InGaZnO₄ in a low-density amorphous state at 5.53 g/cm³, O atom (bonded to 2 In and 1 Zn; 1.51 Å from the defect) at interstitial H (charge +1; as a hydroxyl; nearest metals Ga at 2.3 Å, Ga at 2.3 Å, Zn at 2.5 Å, In at 2.9 Å and In at 3.0 Å) by LAK on r²SCAN geometries (remark: such values missed their lab check; a learned potential made the glass; includes a lasting rearrangement of the glass) -> ¹⁷O C_Q 2.83 MHz
a-In–Ga–Zn–O with cation ratio In:Ga:Zn = 5:1:3, O atom (bonded to 1 In and 3 Zn; 3.77 Å from the defect) at an O vacancy holding one H (charge -1; as H on metal; the missing O was bonded to 2 In, 1 Ga and 1 Zn; nearest metals Ga at 2.0 Å, In at 2.2 Å, In at 2.2 Å, Zn at 2.3 Å and In at 3.4 Å) by r2SCAN (remark: such values missed their lab check; a learned potential made the glass; it may ionize in a larger cell; metals trap two of the electrons, and in HSE06 such forms are almost never as stable as charge +1) -> ¹⁷O C_Q 2.95 MHz, ηQ 0.88
amorphous In-Ga-Zn oxide (In:Ga:Zn = 3:1:1), O atom (bonded to 2 In and 2 Zn; 3.76 Å from the defect) at interstitial H (charge +1; as a hydroxyl; nearest metals Ga at 2.5 Å, Zn at 2.6 Å, In at 2.7 Å, In at 2.9 Å and In at 3.1 Å) by r2SCAN (remark: such values missed their lab check; a learned potential made the glass) -> ¹⁷O C_Q -4.55 MHz, ηQ 0.49
amorphous In-Ga-Zn oxide (In:Ga:Zn = 1:3:6), O atom (bonded to 1 Ga and 3 Zn; 3.90 Å from the defect) at an O vacancy (charge +2; the missing O was bonded to 1 In and 2 Zn; nearest metals In at 2.1 Å, Zn at 2.3 Å, Zn at 3.0 Å, Ga at 3.3 Å and Zn at 3.4 Å) by HSE06 on r²SCAN geometries (remark: such values missed their lab check; a learned potential made the glass) -> ¹⁷O C_Q -3.61 MHz
a-In–Ga–Zn–O with cation ratio In:Ga:Zn = 2:2:1, O atom (bonded to 2 In, 1 Ga and 1 Zn; 2.78 Å from the defect) at interstitial H (charge +1; as a hydroxyl; nearest metals Ga at 2.3 Å, Zn at 2.6 Å, Ga at 2.9 Å, In at 3.1 Å and Ga at 3.2 Å) by HSE06 on r²SCAN geometries (remark: such values missed their lab check; a learned potential made the glass; includes a lasting rearrangement of the glass) -> ¹⁷O C_Q 3.62 MHz
a-In–Ga–Zn–O with cation ratio In:Ga:Zn = 1:1:2, O atom (bonded to 1 In, 1 Ga and 1 Zn; 3.62 Å from the defect) at interstitial H (charge -1; as a hydroxyl; nearest metals Ga at 2.4 Å, In at 2.6 Å, Zn at 2.9 Å, Ga at 3.1 Å and Ga at 3.3 Å) by LAK on r²SCAN geometries (remark: such values missed their lab check; a learned potential made the glass; metals trap two of the electrons, and in HSE06 such forms are almost never as stable as charge +1; includes a lasting rearrangement of the glass) -> ¹⁷O C_Q 3.92 MHz
amorphous In-Zn oxide (In:Zn = 1:1), O atom (bonded to 1 In and 2 Zn at 1.91 to 2.16 Å), defect-free, quenched sample 4 by HSE06 on r²SCAN geometries (remark: such values missed their lab check; a learned potential made the glass) -> ¹⁷O C_Q 4.05 MHz
a-In–Ga–Zn–O with cation ratio In:Ga:Zn = 4:2:3, O atom (bonded to 2 In and 1 Ga; 2.63 Å from the defect) at interstitial H (charge -1; as H on metal; nearest metals In at 1.8 Å, In at 2.0 Å, Ga at 2.1 Å, In at 2.6 Å and In at 3.5 Å) by LAK on r²SCAN geometries (remark: such values missed their lab check; a learned potential made the glass; usually not the lowest form at this charge) -> ¹⁷O C_Q 5.10 MHz
amorphous In₂O₃, O atom (bonded to 4 In at 2.08 to 2.40 Å), defect-free, quenched sample 4 by HSE06 on r²SCAN geometries (remark: such values missed their lab check; a learned potential made the glass) -> ¹⁷O C_Q -1.40 MHz
amorphous InZnO_x (In/Zn = 1/3), O atom (bonded to 1 In and 2 Zn; 1.51 Å from the defect) at interstitial H (charge +1; as a hydroxyl; nearest metals Zn at 2.3 Å, Zn at 2.3 Å, Zn at 2.5 Å, Zn at 2.5 Å and In at 2.6 Å) by r2SCAN (remark: such values missed their lab check; a learned potential made the glass) -> ¹⁷O C_Q 3.51 MHz, ηQ 0.54
amorphous InGaO_x (In/Ga = 1/1), O atom (bonded to 4 In; 2.25 Å from the defect) at an O vacancy (charge +2; the missing O was bonded to 2 In and 1 Ga; nearest metals In at 2.1 Å, In at 2.4 Å, Ga at 2.6 Å, Ga at 3.6 Å and In at 3.7 Å) by LAK on r²SCAN geometries (remark: such values missed their lab check; a learned potential made the glass; includes a lasting rearrangement of the glass) -> ¹⁷O C_Q 1.99 MHz